According to r²SCAN+rVV10, an orthorhombic (Pca2_1) Hf0.5Zr0.5O2(111) ferroelectric capacitor with Ru(0001) electrodes at zero bias (4 cation planes thick, ordered alloy, hcp Ru strained to fit the film, abrupt single-domain model, polarization counted from cubic fluorite, at the interface that the polarization points toward) (remark: not checked against measurements) has an interfacial Hf–Ru contact density (Hf in the film, Ru in the electrode) of 13.3 per nm², a min. contact length (film Hf to electrode Ru) of 2.98 angstrom and an average contact length d_avg from hafnium in the film to ruthenium in the electrode of 3.29 angstrom.